Simulation summary

CH3OH* → CH2OH* + H* step on the (0001) facet of Ru precovered with 0.6 p-cymene per nm², 1.59 nm² cell, cymene: p-cymene; r²SCAN+rVV10//rev-vdW-DF2 (remark: the same calculation in rev-vdW-DF2 missed its lab check on clean surfaces' barriers; any barrier to entering the layer is left out); transition-state energy relative to the gas-phase reactant: -0.17 eV